Calculated properties

Crystal & Symmetry & Case & Method & Remark & Result \\
\hline
NbN & P-6m2 & Li diffusion via vacancies, replacing niobium, with a niobium-site vacancy as its partner & r2SCAN & this method missed its lab check & Ea for diffusion at constant cv 1.50 eV \\
alpha-Al2O3 & - & Co atom occupying an Al lattice site, charge +1, spin 1/2, about C3 symmetry, nucleus: Al with 6 O at 1.84 to 1.98 Å, 2.8 Å from the atom with the most spin, mean of 3 alike & PBEsol on HSE06 geometries & the sign means little, as η is near 1 & ²⁷Al nuclear quadrupole coupling constant (NQCC) -1.73 MHz \\
Mn5 cluster on Ir(111) & - & no reaction with the surface & RPBE & the same calculation in r2SCAN+rVV10 missed its lab check & E(heaped or upright) − E(flat-lying) 1.27 eV \\
clean silver (111) surface & - & ordered monolayer of the carboxylic acid C12H22O2 (R-COOH → RCOO* + ½ H2, R = undec-10-enyl), 2-molecule cell, 3.97 molecules/nm² & rev-vdW-DF2 & - & number of gauche dihedrals in the tail chains 0 per cell; mean molecule–substrate bond count 2.5 per molecule; mean molecule–substrate oxygen–silver bond distance 2.33 Å \\
CH3CHI on Ru(0001) precovered with C(CH2)3 (trimethylenemethane) at 2.9 per nm² & - & 1.02 nm² cell, tmm: trimethylenemethane & r2SCAN+rVV10//rev-vdW-DF2 & the same calculation in rev-vdW-DF2 missed its lab check on clean surfaces & ΔEf (vs. CH4(g), HI(g), H2(g)) 1.55 eV; coverage-induced change in adsorption energy from the clean surface (positive if weaker) -0.38 eV \\
orthorhombic Hf0.5Zr0.5O2 between TiN(111) electrodes with 5.6 more O per nm² & - & O atom (bonded to 2 Hf at 2.02 to 2.15 Å and 1 Zr at 2.03 Å; 3.1 Å from the defect's centre; 4.2 Å into the orthorhombic Hf0.5Zr0.5O2 from the electrode's outer plane that the polarization points away from) at Si on Zr's site (3.2 Å into the orthorhombic Hf0.5Zr0.5O2 from the electrode's outer plane that the polarization points away from) in a stack & r2SCAN ΔSCF & atoms' shifts narrowly missed their lab check; one small model of the interface; the oxide has a head-to-head domain wall; the shift's zero is unsure by a few tenths of an eV & O 1s binding-energy shift relative to the defect-free orthorhombic Hf0.5Zr0.5O2 mean line, 3–5.5 Å from the metal interface -0.63 eV \\
Br-terminated Si(100)-(2×1) (one Br per dimer atom) & - & one impact of a neutral 75 eV Ar atom, incidence 0° from the normal, target 0.1 Å from the outermost atom, Br, straight path 0.10 Å from Br elevated 2.1 Å above the top and 0.70 Å from Si at the top, T_slab = 0 K, at the projectile's maximum-force instant & r2SCAN molecular dynamics & the slab is thin for this impact; one trajectory, not a mean & vertical distance of the projectile below the host's top atom (negative above it) -3.21 Å \\
amorphous phase of In-Ga-Zn-O with 2:1:1 cation stoichiometry & - & O atom (bonded to 2 In and 1 Ga; to 3 In and 1 Ga without the defect; 3.19 Å from the defect) at an O vacancy (charge 0; the missing O was bonded to 1 In, 2 Ga and 1 Zn; nearest metals Ga at 1.6 Å, Ga at 1.6 Å, In at 2.2 Å, Zn at 2.4 Å and In at 3.7 Å) & r2SCAN & not checked against measurements; a learned potential made the glass; with the core hole its sign may differ & initial-state O 1s core-level shift (CLS) from the mean O binding energy in the defect-free film 0.11 eV; initial-state oxygen 1s core-electron binding energy minus that of the same atom without the defect -0.04 eV \\
interstitial C beneath the N-terminated (10-11) surface of ε-TaN & - & C in its lowest-energy position at depths up to 2.15 Å, 1.2 atoms nm⁻² & rev-vdW-DF2 & this method missed its lab check on pure metals; a host atom moved far off its site; metastable, as a structure with a displaced host atom lies lower & absorption energy (C referenced to gas-phase CH4 − 2 H2, negative = exothermic) 2.44 eV; energy relative to adsorbed C 0.66 eV \\
O loss from adsorbed MoOBr to give MoBr* and O* on β-Mo2N(001) with Mo/N termination & - & - & harmonic transition-state theory on RPBE//rev-vdW-DF2 & - & log₁₀ of the forward rate constant kf (s⁻¹) at 200 °C -4.9; log₁₀ of the forward rate constant kf (s⁻¹) at 300 °C -1.8; log₁₀ of the forward rate constant kf (s⁻¹) at 400 °C 0.4; log10 of the backward rate constant in site⁻¹ s⁻¹ at 300 °C and unit coverages 7.7 \\
InGaZnO4 (R3m) doped with tungsten to 7.7×10²⁰ atoms/cm³ (6.25% of the zinc sites) & - & Ga, Zn in separate layers, ordered array of neutral dopants, undoped-host r2SCAN cell, site point group 3m, SOC off & TASK on r2SCAN geometries & not checked against measurements & calculated mean position of the majority-spin W d level in the band gap with respect to the valence band top 2.25 eV; calculated lower edge of the majority-spin in-gap W d band relative to the VBM 2.24 eV; calculated top of the majority-spin-channel W d defect band in the gap, referenced to the VBM 2.25 eV; occupancy of the majority-spin in-gap W d level 100 %; W-projected weight of the spin-majority W d gap state 71 % \\
Si0.75Ge0.25(001)/SiO2 interface with Si0.75Ge0.25 pseudomorphically strained to Si & - & Si dangling bond (backed by two Si and one Ge, a model of the Pb1 centre) with added Br near the interface, distance from interface 1 into the Si0.75Ge0.25: 1.0 Å & HSE06 & one site in one model; the site was built around H, so may be tight; a lower structure may be missing; its depth differs with its charge; not checked against measurements & ΔE_rxn for passivation at EF = (EC + EV)/2 of Si0.75Ge0.25 (molecular Br2 reservoir, negative = exothermic) -1.03 eV; passivation energy E_pass (HBr in, 1/2 H2 out, negative = exothermic) at midgap Fermi level of Si0.75Ge0.25 -0.49 eV \\
F/a-SiO2 at 4.1 F atoms nm⁻² & - & surface Si atom (bonded to 3 O, and to O of the adsorbate; 3.3 Å below the adsorbate-free surface's top heavy atom) beside adsorbed atomic O, θ = 0.69 nm⁻² & r2SCAN+rVV10 & one small patch, and a learned potential made the glass; the surface is metastable, as it has a lower form; a bond of the surface opens & smallest bond length d(Si–O) 1.60 Å; longest Si–O bond length 1.62 Å; r(Si_surf–O_ads) 1.66 Å \\
ferroelectric o-phase (Pca21) HfO2 (111) layer between two grounded Ru (0001) contacts & - & 6 cation planes thick, hcp Ru strained to fit the film, abrupt single-domain model, polarization counted from cubic fluorite, polarized from bottom to top, with one O vacancy just under cation plane 2 from the bottom (by its place in the cubic fluorite), on a site that is fourfold in the bulk, one per 45 Å², neutral cell, planes counted from the interface that the polarization points away from & r2SCAN+rVV10 & not checked against measurements & defect-induced band shift in cation layer 1 with respect to the Fermi level -0.32 eV; defect-induced band shift in cation layer 2 with respect to the Fermi level -0.84 eV; defect-induced band shift in cation layer 3 with respect to the Fermi level -0.74 eV; defect-induced band shift in cation layer 4 with respect to the Fermi level -0.49 eV; defect-induced band shift in cation layer 5 with respect to the Fermi level -0.25 eV; defect-induced band shift in cation layer 6 with respect to the Fermi level -0.05 eV \\
reaction Al(CH3)3* → Al(CH3)2* + CH3* on Al/Ni-terminated NiAl(110) precovered with 1.2 dmap per nm² & - & 1.64 nm² cell, dmap: 1-dimethylamino-2-propoxide & rev-vdW-DF2 & this method missed its lab check on clean surfaces' barriers; the layer rearranges into a lower form than its reference; counts from the reactant's rearranged layer; the top may be too high, as its layer is in a higher form than the reactant's; the search may have missed a lower arrangement of the layer & activation energy from the adsorbed reactant 0.45 eV \\
SiO2 film on (11-20)-oriented 4H-SiC & - & Si atom (bonded to 3 O at 1.58 to 1.68 Å and 1 Si at 2.33 Å; 1.4 Å from the defect's centre; 1.6 Å into the amorphous SiO2 from the interface) at an O vacancy (charge 0; 2.0 Å into the amorphous SiO2 from the interface) in a stack & PBEsol ΔSCF on HSE06 geometries & atoms' shifts narrowly missed their lab check; one small model of the interface; the frozen core made Si's shifts 12% too large in test molecules & Si 2p chemical shift relative to the same atom in the absence of the defect -0.78 eV; initial-state component of the Si 2p CLS vs. the same atom in the defect-free cell -0.29 eV; final-state contribution to the Si 2p core-level shift relative to the same atom without the defect -0.49 eV \\
oxygen vacancy (V_O) in amorphous indium tungsten zinc oxide with In:W:Zn = 3:1:2 & - & site mean, EF set to the CBM, μ = ½E(O2) & DD-PBE0 & a learned potential made the glass; not checked against measurements; single trapped electrons weren't searched, and may be lower in hybrids & formation energy in charge state +2 4.48 eV \\
h-BN-like BeO with 25% Zn substitution on the cation sublattice, layers constrained to be planar & - & cell and ions relaxed to zero stress, single Be36Zn12O48 SQS cell & HSE06 on r2SCAN+rVV10 geometries & not checked against measurements & VBM relative to wurtzite, aligned at the anions 0.20 eV; shift of the conduction band minimum from its wurtzite-phase value, referenced to the anions -0.41 eV \\
aqueous complexation of [TiO(H2O)5]²⁺ by C7H6O3 yielding [Ti(C7H5O3)(OH)(H2O)3]²⁺ + 2 H2O & - & ligand, in any protonation state: salicylate & PBE0-D3(BJ)/SMD//B3LYP-D4 with no outer waters & not checked against measurements, and ωB97M-V/SMD's mean absolute error on binding constants is 9.3 log units & decimal logarithm of the equilibrium constant K at 25 °C 0.9 \\
reaction Mo((CH3)3CN)2(N(CH3)2)2* + H* → Mo((CH3)3CN)2(N(CH3)2)* + HN(CH3)2* on Si-terminated Mo5Si3(110) & - & - & rev-vdW-DF2 & this method missed its lab check; the saddle is only one stage's, and another may be higher; DFT didn't follow the whole path & transition-state energy relative to the separately adsorbed reactants 1.49 eV \\
a-InGaO (In:Ga = 2:1) & - & In atom (bonded to 6 O; 3.00 Å from the defect) at an O vacancy holding one H (charge -1; as H on metal; the missing O was bonded to 1 In and 2 Ga; nearest metals Ga at 1.7 Å, Ga at 1.9 Å, In at 1.9 Å, In at 3.2 Å and In at 3.3 Å) & HSE06 on r2SCAN geometries & such values missed their lab check, which had only other elements; a learned potential made the glass; it may ionize in a larger cell; metals trap two of the electrons, and in HSE06 such forms are almost never as stable as charge +1 & QCC C_Q for In-115 158 MHz \\
GaN & - & complex of interstitial Be and a Li atom occupying a Ga lattice site, charge +1, spin 1/2, about Cs symmetry, nucleus: N with 4 Ga at 1.94 to 1.95 Å, 2.97 Å from the atom with the most spin, mean of 2 alike & PBEsol on HSE06 geometries & - & isotropic part of the nitrogen-14 hyperfine tensor 1.86 MHz; ¹⁴N anisotropic hyperfine constant b (A∥ = a + 2b) 2.85 MHz; CQ(¹⁴N) 0.29 MHz; atomic spin population (Voronoi partitioning) 0.054 electrons \\
HfZrO4 & Pc & Co atom occupying a Hf lattice site, polar orthorhombic phase, Hf and Zr in alternate (001) planes, charge -3, spin 1, about C1 symmetry, nucleus: Co with 3 O at 2.02 to 2.09 Å, part of the defect and with the most spin & PBEsol on HSE06 geometries & not checked against measurements & ⁵⁹Co nuclear quadrupole coupling constant 41.4 MHz \\
RuSi & Pm-3m & Co atom occupying a Si lattice site, Δμi ≤ 0 and vacancy E_f ≥ 0 as the only bounds on the rich limits, no limits from other compounds & r2SCAN & not checked against measurements; a structure wasn't relaxed in its final electronic state; may not be converged with the cell's size & defect formation energy of dissolved Co, Ru-rich chemical potentials, bulk Co reference 0.58 eV; defect formation energy of dissolved Co, Si-rich chemical potentials, bulk Co reference 0.85 eV \\
Ca on Ga's site with added H near the interface of Al2O3 on GaN(0001) & - & 3.3 Å into the GaN from interface 1, the Ga face, (0001), of GaN against Al2O3 & r2SCAN & one site in one model; its depth differs with its charge; not checked against measurements & ΔE_rxn for passivation at EF = (EC + EV)/2 of GaN (molecular H2 reservoir, negative = exothermic) -0.67 eV \\
the aqueous cleavage of the Ge-Si bond of GeH2(SiH3)-SiH3 (a cluster model of SiGe) by HF & - & 4 further explicit waters, etchant at 1 mol/L, direct path with no adduct & LC-ωPBE-D3(BJ)/SMD//B3LYP-D4 & this method missed its lab check; the change with temperature is unreliable; ωB97M-V's barriers for Ge and SiGe are far above those from measured etch rates & log10 of the per-bond transition state theory rate in s⁻¹ at 80 °C in 1 M etchant -15.1 \\
sublimation 1/2 Ti2(hmds)2(C3H9NSi)2(NMe2)2(s) → TiC11H33N3Si3(g) (C3H9NSi has SMILES C[Si](C)(C)[N-2]) & - & crystal of discrete molecules packed in C2/c, 2 f.u. in the primitive cell & r2SCAN+rVV10//rev-vdW-DF2 & the same calculation in rev-vdW-DF2 missed its lab check on differences between like compounds & static sublimation energy without vibrational contributions 260.7 kJ mol⁻¹; sublimation enthalpy at 298 K, estimated as the static lattice energy magnitude minus 2RT 255.8 kJ mol⁻¹ \\
N-adsorbed Nb(110) (θ = 13.0 N/nm², initially adsorbate-free surface) & - & 0.92 nm² surface cell & RPBE//r2SCAN+rVV10 & a rebuilt layer, which a real surface needn't reach; r2SCAN+rVV10 missed its lab check on level shifts & work function (WF) 3.92 eV; Φ(modified) − Φ(unmodified) -0.47 eV \\
a-InZnO (In:Zn = 5:1) & - & In atom (bonded to 5 O; 2.94 Å from the defect) at interstitial H (charge -1; as a hydroxyl; nearest metals Zn at 2.5 Å, In at 2.7 Å, In at 2.9 Å, In at 2.9 Å and In at 3.1 Å) & r2SCAN & not checked against measurements; a learned potential made the glass; it may ionize in a larger cell; metals trap two of the electrons, and in HSE06 such forms are almost never as stable as charge +1; includes a lasting rearrangement of the glass; without the cell's charged background, about 0.2 eV higher per unit of positive charge; with the core hole its sign may differ & initial-state In 1s core-level shift (CLS) from the mean In binding energy in the defect-free film 0.35 eV; initial-state indium 1s core-electron binding energy minus that of the same atom without the defect 0.14 eV \\
amorphous phase of In-Ga-Zn-O with 3:1:1 cation stoichiometry & - & Zn atom (neighbours O at 1.97, 2.00 and 2.01 Å; H at 1.67 Å; nearest metal Zn at 3.29 Å; 1.67 Å from the defect) at an O vacancy holding two H (charge 0; as two H on metals; the missing O was bonded to 3 In and 1 Zn; nearest metals In at 2.1 Å, In at 2.1 Å, Zn at 2.3 Å, In at 2.5 Å and Zn at 2.9 Å) & LAK ΔSCF on r2SCAN geometries & not checked against measurements; a learned potential made the glass & Zn 2p BE shift vs. mean Zn BE of the defect-free film -0.06 eV \\
a single Ta adatom on Zr(0001) & - & - & transition-state theory on RPBE with PBEsol's prefactor & the same calculation in r2SCAN+rVV10 missed its lab check on barriers; the program warned about an electronic state; the slab's magnetism may be an artefact; only a scale, as the barrier is under 3 kT & site-to-site jump frequency per path along the easiest direction at 250 °C 7.3e+10 s⁻¹; site-to-site jump frequency per path along the easiest direction at 400 °C 1.4e+11 s⁻¹ \\
TiC & Fm-3m & Be diffusion via vacancies, substitutional on the C site, paired with a C vacancy, chemical potentials limited by the elemental phases or spontaneous vacancy formation, competing compounds neglected & RPBE on r2SCAN geometries & the same calculation in r2SCAN missed its lab check; diffusion in real samples may be far faster & diffusion activation energy at the equilibrium vacancy concentration under Ti-rich conditions 1.72 eV; diffusion activation energy at the equilibrium vacancy concentration under C-rich conditions 2.22 eV \\